[PBE+U] Fe3La4O10 [#139]: magnetic moment = 0.3 μB per atom
[HSEsol] Sn2VS6 [#164]: magnetic moment = 0.1 μB per atom
[HSE06] Ba3ZrOsO7 [I4mm], on the lattice of Sr3ZrOsO7 (remark: doubtful: the run may have ended in a false, metastable or unconverged electronic or spin state): magnetic moment = 0.1 μB per atom
[LDA] L12 PtFe3: magnetic moment = 1.9 μB per atom; vs experiment: saturation moment per atom = 2.2 μB (Cu3Au (L1_2) type, ordered, extrapolated to 0 K, magnetization)
[LDA] Pd3Pt2Fe3 [#115]: magnetic moment = 1.3 μB per atom
[r2SCAN+rVV10] HfZrCrN3 [P3m1]: magnetic moment = 0.0 μB per atom
[r²SCAN] La2NiGeO6 [R-3]: magnetic moment = 0.0 μB per atom
[GGA-PBEsol] Cr4AlCuS8 [#216], under 12 GPa: magnetic moment = 0.8 μB per atom
[HSE06] Cr4MgSe8 [#160], keeping the MgCr4S8 lattice: magnetic moment = 0.8 μB per atom
[LAK] Ba2RuTaO6 [P4/mmm]: magnetic moment = 0.1 μB per atom
[GGA-PBEsol] MgMn6Sn6 [P6/mmm]: magnetic moment = 1.0 μB per atom
[WC] Ni4TaTi [#216]: magnetic moment = 0.0 μB per atom
[GGA-PBEsol] Ge2MnTe4, freestanding sheet: magnetic moment = 0.4 μB per atom
[LDA] ramsdellite MnO2 [#62] (remark: not the ground state): magnetic moment = 1.0 μB per atom
[LDA] C15 Co2Zr [#227], keeping the ZrCr2 lattice: magnetic moment = 0.0 μB per atom
[r²SCAN] YZrFe4 [F-43m]: magnetic moment = 1.1 μB per atom
[LDA] MnFeO2 [#12]: magnetic moment = 0.0 μB per atom
[LDA] SnVS2Se2 [#156], +0.75% equibiaxial strain in (0001): magnetic moment = 0.2 μB per atom
[GGA-PBEsol] NiPtCoFe3 [#99], +0.5% equibiaxial strain in (001): magnetic moment = 1.8 μB per atom
[vdW-DF-cx] MnS [#36], +1% [001] uniaxial strain: magnetic moment = 0.0 μB per atom
[rSCAN] NiPd [#12]: magnetic moment = 0.6 μB per atom
[PBE+U] CsSi3VO9 [#188]: magnetic moment = 0.0 μB per atom
[WC] VZrSr2O6 [#123]: magnetic moment = 0.1 μB per atom
[GGA-PBEsol] ErNi4Ag [F-43m], -1% biaxial strain in the (001) plane (remark: doubtful): magnetic moment = 0.6 μB per atom
[PW91] EuBa3Si8 [#65]: magnetic moment = 0.6 μB per atom
[SCAN] Fe2KAs2 [#139] (remark: doubtful: it relaxed to a cell whose proportions differ from the given one's by over 8%): magnetic moment = 0.6 μB per atom
[r²SCAN] Fe2Te3O8 [#15]: magnetic moment = 0.0 μB per atom
[LDA] Mn2HfTiO6 [R3], +1% biaxial strain in the (0001) plane: magnetic moment = 0.0 μB per atom
[GGA-PBEsol] Fe2CoPt2Ru3 [Pmm2]: magnetic moment = 0.8 μB per atom
[GGA-PBE] VRbKF6 [#216]: magnetic moment = 0.1 μB per atom
[GGA-PBEsol] NiCo6Cu [#6]: magnetic moment = 1.3 μB per atom
[r²SCAN] Na2Li2MnO4 [Cmcm]: magnetic moment = 0.3 μB per atom